formula  space group  method  remark  net moment [μB/atom]
AlLiO2  P2/m  DFT-r2SCAN  -  0.00
Sc2RhPtGe2  Pnma  DFT-r2SCAN  -  0.00
Cu3Dy3Sb4  I-43d  DFT-PBE  4f moments left out  0.00
VAgF7  P2_1  r2SCAN+U  -  0.00
LuNb3O6  R-3  DFT-r2SCAN  -  0.00
YFrS2  R-3m  r2SCAN+rVV10  -  0.00
Os2KB2  I4/mmm  DFT-r2SCAN  -  0.00
CrAlAu2O4  P-3m1  r2SCAN+U  -  0.00